First-principles data

(NO)(AsF6) (space group I213), element: O by the Bethe-Salpeter equation for an X-ray absorption spectrum (on r2SCAN's bands) -> O K-edge XANES first-peak cross section (BSE) 10.44 Mb
BaSr3Ti4O12 (space group P4/mmm) by the Bethe-Salpeter equation for an X-ray absorption spectrum (on r2SCAN's bands) (remark: at one of O's 5 sites) -> O K-edge XANES first-peak cross section (BSE) 1.76 Mb